First-principles data

PET-OMat-S (machine-learned potential) predicts that InTaTiC (space group P6₃mc) has a lowest optical phonon at the zone centre (negative if imaginary) of 57.91 cm⁻¹.

DFT-PBEsol predicts that Sn₂Cu₂PdAg₃ (space group Amm2) has a density of states within about 0.2 eV of the Fermi level of 0.338 states/eV per atom.